Computed values

According to harmonic transition-state theory on rev-vdW-DF2, H abstraction from adsorbed SiH$_{3}$OC(CH$_{3}$)(CHC(CH$_{3}$)(O)), giving SiH$_{2}$OC(CH$_{3}$)(CHC(CH$_{3}$)(O))* + H*, on Si-terminated CoSi$_{2}$(111) (remark: this method missed its lab check on barriers; the saddle is mainly another motion than the bond's breaking) has a log10 of the site-normalized backward rate constant in s⁻¹ at unit coverages, 300 °C of 0.8 and a log10 of the reactive uptake coefficient per gas-surface collision at T = 300 °C of -0.1.

At the harmonic transition-state theory on RPBE//rev-vdW-DF2 level, the bond-breaking step NH$_{3}$* → NH$_{2}$* + hydrogen adatom on ruthenium (0001) with a preadsorbed NH density of 5.9 nm⁻² (1.02 nm² surface supercell) (remark: the layer rearranges into a lower form than its reference) shows a log10 of the site-normalized backward rate constant in s⁻¹ at unit coverages, 300 °C of 2.4.

According to harmonic transition-state theory on r2SCAN+rVV10//rev-vdW-DF2, the reaction Al(CH3)3* + TiI4* → Al(CH3)3I* + TiI3* on the Al-terminated Al3Ti(110) surface (remark: the same calculation in rev-vdW-DF2 missed its lab check on barriers; close to its periodic image, so may depend on the cell's size; the path may rise further; a much lower path may exist; only an estimate, as no saddle converged) has a log10 of the site-normalized backward rate constant in s⁻¹ at unit coverages, 300 °C of -1.3.

At the harmonic transition-state theory on r2SCAN+rVV10//rev-vdW-DF2 level, the formation of SiH$_{3}$SiH$_{2}$* and HBr* from Si$_{2}$H$_{6}$* and Br* on Si-terminated MoSi$_{2}$(10-11) (hexagonal phase) (remark: the same calculation in rev-vdW-DF2 missed its lab check on barriers; a bond is so stretched that an adsorbate may be little more than its pieces) shows a log10 of the site-normalized backward rate constant in s⁻¹ at unit coverages, 300 °C of 2.5.

According to harmonic transition-state theory on RPBE//rev-vdW-DF2, the reaction Al(C2H5)2(acac)* → Al(C2H5)(acac)* + C2H5* on Al/Ir-terminated IrAl(110) (acac: acetylacetonate) has a log10 of the site-normalized backward rate constant in s⁻¹ at unit coverages, 300 °C of 0.7 and a log10 of the reactive uptake coefficient per gas-surface collision at T = 300 °C of -17.9.

At the harmonic transition-state theory on optB88-vdW//rev-vdW-DF2 level, CH$_{3}$OH(ads) → CH$_{3}$O(ads) + H(ads) on Mo(110) at a F precoverage of 10.7 nm⁻² (1.12 nm² surface supercell) (remark: the same calculation in rev-vdW-DF2 missed its lab check on clean surfaces' barriers; the layer has a lower arrangement that the search missed; the barrier may be too high, as the path starts above the reactants' lowest state; counts from the reactant's rearranged layer; the top may be too high, as its layer is in a higher form than the reactant's) shows a log10 of the site-normalized backward rate constant in s⁻¹ at unit coverages, 300 °C of -3.4.

According to harmonic transition-state theory on RPBE//rev-vdW-DF2, the surface step H$_{2}$O* + Cl* → HCl* + OH* on γ-TiAl(110) terminated by Al has a log10 of the site-normalized backward rate constant in s⁻¹ at unit coverages, 300 °C of 10.1.

According to harmonic transition-state theory on RPBE//rev-vdW-DF2, the reaction Ti(N(CH3)2)4* → Ti(CH3NCH2)(N(CH3)2)3* + H* on Si-terminated C49-TiSi2(021) (axes a < c < b) has a log10 of the site-normalized backward rate constant in s⁻¹ at unit coverages, 300 °C of 0.1 and a log10 of the reactive uptake coefficient per gas-surface collision at T = 300 °C of -26.7.

According to harmonic transition-state theory on r2SCAN+rVV10//rev-vdW-DF2, the SiH$_{3}$SiH$_{2}$* → SiH$_{3}$* + SiH$_{2}$* step on the ScSi(010) slab with Sc and Si in its terminating layer (bulk axis order c < a < b) (remark: the same calculation in rev-vdW-DF2 missed its lab check on barriers; the program warned about an electronic state) has a log10 of the site-normalized backward rate constant in s⁻¹ at unit coverages, 300 °C of 5.3.

At the harmonic transition-state theory on optB88-vdW//rev-vdW-DF2 level, the reaction Sc(CH3CH(CH2)CH3)Cp2* → ScCp2* + CH3CH(CH2)CH3* on Al/Sc-terminated Al3Sc(111) (remark: the same calculation in rev-vdW-DF2 missed its lab check on barriers) shows a log10 of the site-normalized backward rate constant in s⁻¹ at unit coverages, 300 °C of 6.4.

According to harmonic transition-state theory on optB88-vdW//rev-vdW-DF2, the reaction Mo(NH3)Cl* → MoCl* + NH3* on Mo/N-terminated β-Mo2N(001) (remark: the same calculation in rev-vdW-DF2 missed its lab check on barriers; the program warned about an electronic state) has a log10 of the site-normalized backward rate constant in s⁻¹ at unit coverages, 300 °C of 4.2.

At the harmonic transition-state theory on optB88-vdW//rev-vdW-DF2 level, the reaction WBr5* + SiI3* → WBr4* + SiBrI3* on the Si-terminated tetragonal WSi2(112) surface (remark: the same calculation in rev-vdW-DF2 missed its lab check on barriers; the surface itself rearranges; an adsorbate has partly split; only an estimate, as no saddle converged) shows a log10 of the site-normalized backward rate constant in s⁻¹ at unit coverages, 300 °C of 1.6.